First-principles data

According to LDA on r²SCAN+rVV10 geometries, a slab model of the tetragonal ZrO2 (112) surface (P42/nmc, free-standing, 8 cation layers) (indexed on a 3.6 × 3.6 × 5.2 Å cell, with 3 HCl taken up on each face per 37 Å² cell) (remark: not checked against measurements; it may have no barrier to the lower form; only metastable) has a specific surface energy (mean of both faces, relative to the crystal and free HCl at 0 K) of -0.67 J m⁻², a relative energy ΔE taking the bulk m-phase (P21/c) and isolated HCl at 0 K as zero of -138.4 meV per cation and a ΔE per adsorbed HCl with respect to the clean film (negative when adsorption is favored) of -1.898 eV. At the HSE06 on r²SCAN+rVV10 geometries level, a suspended 3-cation-layer-thick membrane cut parallel to the (100) plane of polar orthorhombic HfO2 (Pmn2_1) (indexed on a 3.4 × 5.1 × 3.8 Å cell, bare) (remark: not checked against measurements; it may have no barrier to the lower form; only metastable) shows a specific surface energy (mean of both faces) of 1.99 J m⁻², an energy with respect to the bulk monoclinic (P21/c) phase of 1747.9 meV per cation and an absolute electrostatic potential energy difference between the vacuum regions on either side of the slab of 0.00 eV. According to r²SCAN+rVV10, a free-standing (101) film of 4 cation layers cut from polar orthorhombic (Pca21) Hf0.5Zr0.5O2 (polar axis c, Hf and Zr in alternate planes, with 1 × (F⁻ added on the positive face and O replaced by F on the negative face) per 37 Å² cell) (remark: not checked against measurements) has a specific surface energy (mean of both faces, relative to the crystal and free HF and H2O at 0 K) of 1.26 J m⁻², an E_form referenced to monoclinic P21/c bulk and free molecular HF and H2O at 0 K of 760.6 meV per cation, a parent-crystal ΔE vs. bulk monoclinic (P21/c) of 38.7 meV per cation, an energy change ΔE on adding charges to the faces of the bare film by uptake of HF and loss of H2O (per pair, negative when favoured) of -3.749 eV, an E_vac(P+ face) − E_vac(P− face) of -0.94 eV and a Δ(E_vac − E_VBM) relative to the bare film (bulk VBM, mean of the two faces) of 1.29 eV.